Crystal & Space group & System & measured & Method & Result \\
\hline
KRuO₃ & P2₁/c & -0.5% equibiaxial strain in (001) & - & HSE & longest distance from O to its first shell of neighbours 2.030 Å \\
Ti5Cu3Ga2 & P3m1 & - & - & PET-OMat-S (machine-learned potential) & elastic constant C44 38.58 GPa; Poisson's ratio (Hill average) 0.408; longitudinal speed of sound in a polycrystal 4.393 km/s; transverse speed of sound in a polycrystal 1.732 km/s; elastic Debye temperature 234.3 K \\
wurtzite CdTe & P6₃mc & - & a = 4.57, c = 7.47 Å (hexagonal), density = 5.9 g/cm³ (wurtzite, 300 K) & GGA-PBEsol & lattice constant a 4.585 Å; lattice constant c 7.520 Å; density 5.822 g/cm³; mean distance to the nearest neighbour 2.811 Å \\
YPt₂B₂C & I4/mmm & -2% axial strain in the [001] direction & - & HSE & volume 12.6 Å³/atom \\
Zr₂VAu & P4/mmm & - & - & GGA-PBEsol & formation energy -0.24 eV/atom \\
InGaTe₃ & P6₃/mmc & - & - & MACE-MPA-0 (machine-learned potential) & volume 32.7 Å³/atom \\
RuIrO₄ & Cmmm & uniaxial [010] strain of +3%, laterally clamped & - & optB88-vdW & density of states within about 0.2 eV of the Fermi level 0.507 states/eV per atom; energy relative to the unstrained cell 13.80 meV/atom; uniaxial stress, positive in tension 13.04 GPa \\
Ru₄RhNi & P3m1 & - & - & HSE & computed band gap 0.00 eV \\
YB₆ & Pm3̄m & +2% axial strain in the [111] direction & - & PET-MAD-S 1.6 (machine-learned potential) & energy relative to the unstrained cell 1.534 meV/atom; uniaxial stress, positive in tension 2.454 GPa \\
Sn₂S₃Se & P3m1 & +2% equibiaxial strain in (0001) & - & HSE06@PBE & computed smallest direct gap 1.874 eV \\
Ti₂PdAuGa₄ & Amm2 & - & - & r²SCAN & volume 16.1 Å³/atom \\
NbVSe5 & P4/nmm & - & - & PBEsol+DMFT & computed band gap 0.00 eV \\